Computed values

formula	system	method	remark	result
scission of surface-bound Rh(CH₃)Cl₂ into surface-bound RhCl₂ and CH₃ on Rh(111)	-	optB88-vdW//rev-vdW-DF2	the same calculation in rev-vdW-DF2 missed its lab check	activation barrier from the adsorbed reactant 0.33 eV
reaction Co(iPr-amd)* → Co(CH3CH(CH2)NC(CH3)NCH(CH3)CH3)* + H* on Co/Si-terminated CoSi(100)	iPr-amd: N,N'-diisopropylacetamidinate	r²SCAN+rVV10//rev-vdW-DF2	the same calculation in rev-vdW-DF2 missed its lab check; the energy of spin polarization is rev-vdW-DF2's; the slab's lower magnetic state isn't used	activation barrier from the adsorbed reactant 0.98 eV
AlClF(a) → AlF(a) + Cl(a) on NiAl(110)-Al/Ni	-	optB88-vdW//rev-vdW-DF2	the same calculation in rev-vdW-DF2 missed its lab check; the saddle has no imaginary mode on a rigid slab	activation barrier from the adsorbed reactant 0.66 eV
NH₃(ads) → NH₂(ads) + H(ads) on Mo(110) at a C₆H₆ precoverage of 1.1 nm⁻²	1.75 nm² cell	RPBE//rev-vdW-DF2	-	activation barrier from the adsorbed reactant 0.95 eV; reverse activation barrier from the separately adsorbed products 1.63 eV